[DFT-r2SCAN] amorphous multicomponent oxide with In, Ga and Zn cations in a mole ratio of 1:3:6, O atom (bonded to 1 Ga and 3 Zn; 3.65 Å from the defect) at interstitial H (charge -1; as a hydroxyl; nearest metals Zn at 2.4 Å, Zn at 2.4 Å, Ga at 2.6 Å, In at 2.7 Å and Ga at 3.0 Å) (remark: such values missed their lab check; a learned potential made the glass; metals trap two of the electrons, and in HSE06 such forms are almost never as stable as charge +1; includes a lasting rearrangement of the glass): ¹⁷O quadrupole coupling constant (C_Q) = 2.64 MHz, quadrupolar asymmetry parameter ηQ = 0.23
[r²SCAN + Kubo-Greenwood on PBEsol geometries] Ir72Ta18N10 as a non-crystalline solid, quenched from the liquid, stationary atoms (remark: this method missed its lab check on glasses; a learned potential made the glass): ρ0 = 134 uOhm cm